compound, space group, method, FM stabilisation energy with both spin configurations on a common structure [meV per magnetic atom], change in the magnetic energy difference (antiparallel minus parallel) per 1% volume increase [meV per magnetic atom], ratio of local moment magnitudes in the ferromagnetic state to those in the antiferromagnetic state, relative volume excess of the ferromagnetic state over the antiparallel spin state [%]
Mn3GaN, Pm-3m, r2SCAN meta-GGA, -108.4, 0.43, 0.99, 0.30